rhombohedral MnGe5Te6Se in R3m, no. 160, double counting: fixed, bands: r2scan, kelvin: 600; r2SCAN+DMFT at 600 K with a fixed double counting (remark: with mostly assumed scattering); thermoelectric power factor S²σ of the paramagnetic phase at 600 K from DMFT 3.9 μW/(cm K²); electronic contribution to the thermal conductivity of the paramagnetic phase at 600 K (DMFT) 7.8 W/(m K)
cubic Ta4Fe5Sb4 in P-43m, no. 215, j: 0.2, double counting: fixed, bands: r2scan, kelvin: 600; r2SCAN+DMFT at 600 K with J = 0.2 eV and a fixed double counting (remark: with mostly assumed scattering); thermoelectric power factor S²σ of the paramagnetic phase at 600 K from DMFT 3.6 μW/(cm K²); electronic contribution to the thermal conductivity of the paramagnetic phase at 600 K (DMFT) 1.0 W/(m K)
cubic CrFe3Si4 in Im-3m, no. 229; r2SCAN+DMFT at 600 K with a fixed double counting (remark: with mostly assumed scattering); thermoelectric power factor S²σ of the paramagnetic phase at 600 K from DMFT 0.0 μW/(cm K²); electronic contribution to the thermal conductivity of the paramagnetic phase at 600 K (DMFT) 41.5 W/(m K)
cubic Ti3MnCo4Sn3Sb in P-43m, no. 215, double counting: fixed, bands: r2scan, kelvin: 600; r2SCAN+DMFT at 600 K with a fixed double counting (remark: with mostly assumed scattering); thermoelectric power factor S²σ of the paramagnetic phase at 600 K from DMFT 7.3 μW/(cm K²); electronic contribution to the thermal conductivity of the paramagnetic phase at 600 K (DMFT) 5.1 W/(m K)